Within r²SCAN+rVV10, a surface Al atom (bonded to 6 Ni and 2 Al, and to C and Al of the adsorbate; 0.3 Å above the adsorbate-free surface's top heavy atom) beside intact adsorbed AlMe3 on NiAl(110) (clean surface) (surface coverage 1.08 nm⁻²) is found to have a shortest Al–Ni bond of 2.49 Å, an Al-Ni bond length (max) of 2.74 Å, a minimum Al–Al bond length of 2.88 Å, a longest Al–Al bond length of 2.89 Å, an Al(surface)-C(adsorbate) bond distance of 2.18 Å and a length of the Al–Al bond to the adsorbate of 2.70 Å.